DFT results

Q: What does DFT (r2SCAN) give for an In atom (bonded to 6 O; 3.38 Å from the defect) at an O vacancy holding two H (charge 0; as two H on metals; the missing O was bonded to 1 In, 1 Ga and 2 Zn; nearest metals Ga at 1.9 Å, Zn at 2.1 Å, Zn at 3.1 Å, In at 3.3 Å and In at 3.4 Å) in a-InGaZnO$_{4}$ model prepared by cooling at 270 K/ps (remark: such values missed their lab check, which had only other elements; a learned potential made the glass; includes a lasting rearrangement of the glass)?
A: The quadrupole coupling C_Q of ¹¹⁵In is 145 MHz and the field-gradient asymmetry η is 0.83.